Calculated properties

Formula; Symmetry; Method; Formation energy [eV per atom]
HfZrTiN3; P3m1; LDA; -2.16
Al4N3F3; C2; PBE; -1.89